First-principles data

[r2SCAN+rVV10 shifted to the HSE06 gap] MgCdTeSe [Cc]: refractive index at long wavelengths = 2.38, electronic permittivity = 5.66, refractive index at 589 nm = 2.58, birefringence at long wavelengths = 0.009, birefringence at 589 nm = 0.014, onset of direct absorption at 1 per μm = 2.46 eV